First-principles data

orthorhombic AsAuNa2 (No. 63); r²SCAN+rVV10; magnetic moment per atom: 0.00 μB/atom
hexagonal Se4Ti3 (No. 176); r²SCAN; crystallographic density D_x: 5.00 g/cm³; decomposition energy (negative if stable): -31 meV per atom; cohesive energy: 4.82 eV atom⁻¹; DOS(E_F): 0.38 per eV per atom
trigonal Al4CaGe4MgZn4 (No. 156); r²SCAN; formation energy per atom: -0.20 eV atom⁻¹
beta-NaFeO2-type InLiS2; MPB, on r²SCAN with the gap of HSE06; shortest wavelength with anomalous dispersion in a waveguide: 771 nm
orthorhombic OsRuW (No. 40), (010)-oriented surface; r²SCAN; WF: 4.62 eV
monoclinic Br4SbSc4Se (No. 13), (100)-oriented surface; r²SCAN; WF: 3.86 eV
herzenbergite (SSn); HSE06; calculated VBM–CBM gap: 0.91 eV; vs experimental value: band gap = 1.11 eV (orthorhombic, single crystal, 77 K, indirect, optical absorption)
PtTe5 (P21/m); r²SCAN+rVV10; crystallographic density D_x: 7.57 g/cm³; decomposition energy (negative if stable): 101 meV per atom; cohesive energy: 3.19 eV atom⁻¹; DOS(E_F): 0.46 per eV per atom
orthorhombic As2Cs5PSn (No. 62); r²SCAN+rVV10; largest principal value of the r2SCAN BTE lattice thermal conductivity tensor at 300 K: 0.31 W/(m K)
Hf2NiPdGe2 (P-4m2), (100) surface, no spin; r²SCAN (remark: may be polar); γ_surf: 2.20 J m-2
monoclinic O8SnTi3 (No. 10); B3LYP; calculated direct gap E_g^dir: 4.21 eV; calculated band gap including spin-orbit coupling: 4.01 eV; crystallographic density D_x: 4.45 g/cm³; decomposition energy (negative if stable): 102 meV per atom
PbCu2SiTe4 (I-42m); r²SCAN; crystallographic density D_x: 6.03 g/cm³; decomposition energy (negative if stable): 98 meV per atom; cohesive energy: 3.17 eV atom⁻¹
orthorhombic CdInPS (No. 31); r²SCAN; mean atomic volume: 25.6 Å3/atom
orthorhombic Pd2Pt (No. 71), (013)-oriented surface; r²SCAN+rVV10; WF: 5.50 eV
tetragonal Cu2Lu5Ni4Pb2Pt4Sb8Y5 (No. 82); r²SCAN; K_0: 98 GPa
monoclinic AsKS2 (No. 15); r²SCAN+rVV10; modulus of rigidity (G): 8 GPa; E: 20 GPa